Computed values

- [Cr(C₂H₄O₇P₂)(H₂O)₄]⁻ anion in water, octahedral, quartet, ligand bound by 2 phosphoryl O, protonated at alcohol O; ligand, in any protonation state: 1-hydroxyethane-1,1-diphosphonate: B3LYP-D4/C-PCM with no outer waters bond length from Cr to the ligand's phosphoryl O 1.916 Å, shortest bond length from Cr to water 2.019 Å, longest bond length from Cr to water 2.075 Å